compound; symmetry; theory; result
CaRhF₆; R-3; DFT-r2SCAN; "site moments (Rh) 0.59 μB; site moments (F) 0.04 μB"
Ba₃Fe₂ScO₈; P2/c; r²SCAN+U; "site moments (Fe) 3.45 μB; site moments (Sc) 0.05 μB"
MnCrTiO₆; P4₂nm; r²SCAN+U; "site moments (Mn) 2.65 μB; site moments (Cr) 1.78 μB; site moments (Ti) 0.06 μB"
RbBaMnO4; Pnma; r²SCAN+U; site moments (Mn) 1.53 μB
double perovskite Ba₂MnReO₆; -; r²SCAN+U; "site moments (Mn) 4.20 μB; site moments (Re) -0.40 μB"
Y10PdAl3; P63/mmc; DFT-r2SCAN; site moments (Al) 0.04 μB
K₂U₂ZrSe₆; C2/m; r²SCAN+rVV10; "site moments (U) 2.51 μB; site moments (Zr) 0.25 μB"
diyttrium carbide; Fd-3m; DFT-r2SCAN; site moments (Y) 0.04 μB
Rb₃PaV₂Te₆; C2/m; r²SCAN+rVV10; "site moments (Pa) 0.49 μB; site moments (V) 2.57 μB"
CuCo₂Fe₃(PO₄)₆; R3; r²SCAN+U; site moments (Cu) -1.06 μB
Co4Ga3Ge; R3; DFT-r2SCAN; "site moments (Ga) -0.04 μB; site moments (Ge) -0.03 μB"
NiTi₂(PO₄)₃; R-3c; r²SCAN+U; "site moments (Ni) 1.77 μB; site moments (Ti) 0.38 μB"
TiTaCo; Fmmm; DFT-r2SCAN; "site moments (Ti) 0.24 μB; site moments (Ta) -0.07 μB; site moments (Co) -0.04 μB"
Na₂NiAlO₄; P2/m; r²SCAN+U; site moments (Ni) 0.99 μB
ScZnAl; Immm; DFT-r2SCAN; site moments (Sc) 0.09 μB
Ni₉IrGa₂; P4/mmm; DFT-r2SCAN; site moments (Ir) 0.80 μB
Ni₆Pt₁₂Cu; R-3; DFT-r2SCAN; site moments (Ni) 1.00 μB
ScFe₂Ge₂; I4/mmm; DFT-r2SCAN; "site moments (Fe) 2.72 μB; site moments (Ge) -0.05 μB"
V₂MnFe; P4/mmm; DFT-r2SCAN; "site moments (V) -1.86 μB; site moments (Mn) 2.96 μB; site moments (Fe) 2.63 μB"
Sc₅In₂Sb; I4/mcm; DFT-r2SCAN; site moments (Sb) -0.05 μB
TlSrTiBr₆; Cc; r²SCAN+U+rVV10; site moments (Ti) 0.88 μB
Ca₈InGa₂; C2/m; DFT-r2SCAN; site moments (In) -0.08 μB
Tl₂PuO₂F₄; C2/m; r²SCAN+U; "site moments (Pu) 1.67 μB; site moments (O) -0.11 μB"
Ca₄ScMg₅; P4/mmm; DFT-r2SCAN; site moments (Sc) 0.17 μB